DFT results

Calculations on Ni2W2Si3Ge in No. 99 (+3% shear strain between [100] and [001]) with PBEsol+DMFT yield a largest lasting moment of a d shell in the paramagnet of 0.064 μB, a largest instantaneous moment of a d shell of 0.972 μB and a mass enhancement of the quasiparticles of 1.057.
With PBEsol+DMFT, we obtain for Hf3Ru4Al in No. 166 a largest lasting moment of a d shell in the paramagnet of 0.053 μB, a largest instantaneous moment of a d shell of 1.440 μB and a mass enhancement of the quasiparticles of 1.060.
Calculations on Ti4Co2AgIn4 in No. 10 with PBEsol+DMFT yield a largest lasting moment of a d shell in the paramagnet of 0.199 μB, a largest instantaneous moment of a d shell of 1.656 μB and a mass enhancement of the quasiparticles of 1.233.
With PBEsol+DMFT, we obtain for FeCo3Au3 in No. 160 a largest lasting moment of a d shell in the paramagnet of 2.432 μB and a largest instantaneous moment of a d shell of 2.695 μB.
With PBEsol+DMFT, we obtain for Hf5Fe4Ga in P4/mmm a largest lasting moment of a d shell in the paramagnet of 0.485 μB, a largest instantaneous moment of a d shell of 1.719 μB and a mass enhancement of the quasiparticles of 1.567.
With PBEsol+DMFT, we obtain for CrPt in P4/mmm a largest lasting moment of a d shell in the paramagnet of 2.002 μB and a largest instantaneous moment of a d shell of 2.804 μB.
Calculations on SrCdCu4O6 in No. 25 with PBEsol+DMFT yield a largest lasting moment of a d shell in the paramagnet of 0.819 μB and a largest instantaneous moment of a d shell of 0.929 μB.
With PBEsol+DMFT, we obtain for CoNiW2P4 in No. 164 (+4.5% shear strain between [0001] and [1-100]) a largest lasting moment of a d shell in the paramagnet of 0.069 μB, a largest instantaneous moment of a d shell of 1.309 μB and a mass enhancement of the quasiparticles of 1.118.
Calculations on IrNi7 in No. 225 (-1.5% uniaxial strain along [001]) with PBEsol+DMFT yield a largest lasting moment of a d shell in the paramagnet of 0.452 μB, a largest instantaneous moment of a d shell of 1.048 μB and a mass enhancement of the quasiparticles of 1.953.
Calculations on α-Sr2VO4 in No. 139 (-1% biaxial strain in the (100) plane) with PBEsol+DMFT yield a largest lasting moment of a d shell in the paramagnet of 0.694 μB, a largest instantaneous moment of a d shell of 1.575 μB and a mass enhancement of the quasiparticles of 2.165.
Calculations on WAu2Ni2 in C2/m with PBEsol+DMFT yield a largest lasting moment of a d shell in the paramagnet of 0.030 μB, a largest instantaneous moment of a d shell of 1.023 μB and a mass enhancement of the quasiparticles of 1.135.
With PBEsol+DMFT, we obtain for La2Rh4FeAs3 in No. 115 a largest lasting moment of a d shell in the paramagnet of 2.502 μB and a largest instantaneous moment of a d shell of 2.728 μB.